At the SCAN+rVV10 level, LaSiTi (#129) shows a theoretical VBM–CBM gap of 0.00 eV.
At the r2SCAN+rVV10 level, Ba$_{4}$LaO$_{12}$Ru$_{3}$ (#12) shows a density of states within about 0.4 eV of the Fermi energy of 0.315 states/eV per atom, a spin polarization near the Fermi level of -31.50 % and a largest local spin magnetic moment μ$_{spin}$ of 1.399 μ_B.
At the HSE06 level, Sb substituting for N in β-TaNO (P21/c) (1 in 16) shows a ΔE$_{sub}$ of 9.66 eV.
According to WC, a neutral Sc antisite on the La site in La$_{3}$ScSe$_{8}$Y$_{3}$ (#166) (30-atom supercell, referenced to the pure elements) (remark: doubtful: it includes the strain energy of another functional's geometry) has a defect formation enthalpy ΔH$_{f}$ of 1.20 eV.
At the optPBE-vdW level, Co$_{6}$GaTa (#123) shows a theoretical VBM–CBM gap of 0.00 eV.
According to WC, Br incorporated on the O sublattice in MgO$_{3}$Si ilmenite (doped with 4.17% bromine) has a total magnetic moment per cell of 1 μ_B and a largest local spin magnetic moment μ$_{spin}$ of 0.448 μ_B.
According to r²SCAN, a neutral Ba vacancy (3-fold site) in Ba5As2 (P-1) (28-atom cell, As-rich) has a defect formation enthalpy ΔH$_{f}$ of -0.29 eV.
At the PBEsol level, Br$_{5}$Cs$_{2}$Li$_{3}$ (#12) shows a formation energy of -1.76 eV per atom.
According to PET-OMat-S (machine-learned potential), a neutral P-site vacancy (site 5 of 8) in Al$_{3}$Ga$_{5}$P$_{8}$ (#8) (32-atom supercell, referenced to the pure elements) has a defect formation enthalpy ΔH$_{f}$ of 3.07 eV.
According to LDA, Sn incorporated on the Al sublattice in AlBiS$_{2}$ (#12) (substituted fraction x = 1/8) has a density of states within about 0.4 eV of the Fermi energy of 0.126 states/eV per atom.
According to r²SCAN, the Pb$_{4}$SSe$_{4}$Sn (010) surface (#12) (film thickness 4.3 Å) has a surface energy γ of 0.20 J/m².
According to MACE-MPA-0 (machine-learned potential), the Ca$_{2}$Cu$_{2}$Ga (100) surface (#71) (film thickness 4.2 Å) has a surface energy γ of 0.72 J/m².